compound; system; method; remark; result
a-In–Ga–Zn–O with cation ratio In:Ga:Zn = 3:1:2; Zn atom (bonded to 5 O at 1.99 to 2.17 Å), quenched, defect-free, sample ID 2; HSE06 on r2SCAN geometries; "such values missed their lab check; a learned potential made the glass"; zinc-67 quadrupolar coupling C_Q 6.8 MHz
a-InGaZnO₄ cooled at a rate of 270 × 10¹² K/s; "Zn atom (bonded to 4 O; 3.88 Å from the defect) at interstitial H (charge -1; as a hydroxyl; nearest metals Ga at 2.3 Å, Ga at 2.6 Å, In at 2.9 Å, Ga at 2.9 Å and Zn at 3.0 Å)"; DFT-r2SCAN; "such values missed their lab check; a learned potential made the glass; metals trap two of the electrons, and in HSE06 such forms are almost never as stable as charge +1; includes a lasting rearrangement of the glass"; "zinc-67 quadrupolar coupling C_Q -8.4 MHz; η (EFG) 0.52"
amorphous In-Zn oxide (In:Zn = 1:3); Zn atom (bonded to 4 O at 1.87 to 2.10 Å), defect-free, quenched sample 2; LAK on r2SCAN geometries; "such values missed their lab check; a learned potential made the glass"; zinc-67 quadrupolar coupling C_Q -26.5 MHz
amorphous Ga-Zn-O with Ga:Zn = 2:1; "Zn atom (bonded to 5 O; to 4 O without the defect; 3.78 Å from the defect) at interstitial H (charge -1; as H on metal; nearest metals Ga at 1.7 Å, Ga at 1.8 Å, Ga at 3.2 Å, Ga at 3.3 Å and Ga at 3.6 Å)"; LAK on r2SCAN geometries; "such values missed their lab check; a learned potential made the glass; usually not the lowest form at this charge; includes a lasting rearrangement of the glass; the sign means little, as η is near 1"; zinc-67 quadrupolar coupling C_Q -24.2 MHz
amorphous Ga-Zn-O with Ga:Zn = 1:5; "Zn atom (bonded to 4 O; 3.09 Å from the defect) at interstitial H (charge -1; as a hydroxyl; nearest metals Zn at 2.2 Å, Ga at 2.3 Å, Zn at 2.5 Å, Zn at 2.6 Å and Zn at 2.7 Å)"; LAK on r2SCAN geometries; "such values missed their lab check; a learned potential made the glass; metals trap two of the electrons, and in HSE06 such forms are almost never as stable as charge +1; includes a lasting rearrangement of the glass"; zinc-67 quadrupolar coupling C_Q 13.2 MHz
a-In–Ga–Zn–O with cation ratio In:Ga:Zn = 2:1:3; Zn atom (bonded to 4 O at 1.92 to 2.13 Å) (the higher in coupling of 2 such), quenched, defect-free, sample ID 2; HSE06 on r2SCAN geometries; "such values missed their lab check; a learned potential made the glass"; zinc-67 quadrupolar coupling C_Q 22.6 MHz
a-In–Ga–Zn–O with cation ratio In:Ga:Zn = 1:1:4; Zn atom (bonded to 4 O at 1.91 to 2.07 Å), quenched, defect-free, sample ID 4; LAK on r2SCAN geometries; "such values missed their lab check; a learned potential made the glass"; zinc-67 quadrupolar coupling C_Q 24.3 MHz
amorphous In-Ga-Zn oxide (In:Ga:Zn = 1:3:2); "Zn atom (bonded to 5 O; 2.42 Å from the defect) at interstitial H (charge -1; as a hydroxyl; nearest metals Zn at 2.4 Å, In at 2.7 Å, Ga at 2.7 Å, Zn at 2.7 Å and In at 2.8 Å)"; DFT-r2SCAN; "such values missed their lab check; a learned potential made the glass; metals trap two of the electrons, and in HSE06 such forms are almost never as stable as charge +1; includes a lasting rearrangement of the glass"; "zinc-67 quadrupolar coupling C_Q 18.5 MHz; η (EFG) 0.34"
a-In–Ga–Zn–O with cation ratio In:Ga:Zn = 4:2:3; "Zn atom (bonded to 5 O; 3.50 Å from the defect) at an O vacancy holding one H (charge +1; as H on metal; the missing O was bonded to 1 In, 1 Ga and 1 Zn; nearest metals Ga at 1.9 Å, Zn at 2.3 Å, In at 2.6 Å, Zn at 3.0 Å and In at 3.5 Å)"; HSE06 on r2SCAN geometries; "such values missed their lab check; a learned potential made the glass"; zinc-67 quadrupolar coupling C_Q -9.2 MHz
a-In–Ga–Zn–O with cation ratio In:Ga:Zn = 1:3:6; "Zn atom (bonded to 5 O; 3.83 Å from the defect) at an O vacancy holding one H (charge +1; as H on metal; the missing O was bonded to 2 Ga and 2 Zn; nearest metals Ga at 1.9 Å, Zn at 2.1 Å, Zn at 2.5 Å, Ga at 3.0 Å and Zn at 3.1 Å)"; DFT-r2SCAN; "such values missed their lab check; a learned potential made the glass"; "zinc-67 quadrupolar coupling C_Q -24.5 MHz; η (EFG) 0.18"
a-In–Ga–Zn–O with cation ratio In:Ga:Zn = 5:1:6; Zn atom (bonded to 4 O at 1.90 to 2.01 Å), quenched, defect-free, sample ID 2; DFT-r2SCAN; "such values missed their lab check; a learned potential made the glass"; "zinc-67 quadrupolar coupling C_Q 14.7 MHz; η (EFG) 0.37"
a-In–Ga–Zn–O with cation ratio In:Ga:Zn = 2:2:1; "Zn atom (bonded to 4 O; 3.14 Å from the defect) at interstitial H (charge +1; as a hydroxyl; nearest metals In at 2.6 Å, In at 2.8 Å, In at 2.9 Å, In at 3.0 Å and Ga at 3.1 Å)"; DFT-r2SCAN; "such values missed their lab check; a learned potential made the glass"; "zinc-67 quadrupolar coupling C_Q 25.0 MHz; η (EFG) 0.73"
amorphous In-Zn oxide (In:Zn = 1:1); "Zn atom (bonded to 4 O; 3.40 Å from the defect) at an O vacancy (charge 0; the missing O was bonded to 3 In and 1 Zn; nearest metals In at 2.0 Å, In at 2.4 Å, Zn at 2.6 Å, In at 2.8 Å and Zn at 3.4 Å)"; DFT-r2SCAN; "such values missed their lab check; a learned potential made the glass"; "zinc-67 quadrupolar coupling C_Q -15.8 MHz; η (EFG) 0.70"
amorphous In-Ga-Zn oxide (In:Ga:Zn = 3:1:1); Zn atom (bonded to 4 O at 1.92 to 2.00 Å), defect-free, quenched sample 2; HSE06 on r2SCAN geometries; "such values missed their lab check; a learned potential made the glass"; zinc-67 quadrupolar coupling C_Q -16.1 MHz
a-In–Ga–Zn–O with cation ratio In:Ga:Zn = 2:1:2; "Zn atom (bonded to 4 O; 2.56 Å from the defect) at interstitial H (charge +1; as a hydroxyl; nearest metals Zn at 2.4 Å, In at 2.5 Å, Ga at 2.5 Å, Ga at 2.5 Å and Zn at 2.6 Å)"; HSE06 on r2SCAN geometries; "such values missed their lab check; a learned potential made the glass"; zinc-67 quadrupolar coupling C_Q -21.4 MHz
amorphous In-Ga-Zn oxide (In:Ga:Zn = 1:1:2); "Zn atom (bonded to 4 O; 2.96 Å from the defect) at an O vacancy holding two H (charge 0; as two H on metals; the missing O was bonded to 2 In and 2 Zn; nearest metals Zn at 2.1 Å, Zn at 2.2 Å, In at 2.2 Å, In at 2.5 Å and Zn at 3.5 Å)"; LAK on r2SCAN geometries; "such values missed their lab check; a learned potential made the glass"; zinc-67 quadrupolar coupling C_Q 23.4 MHz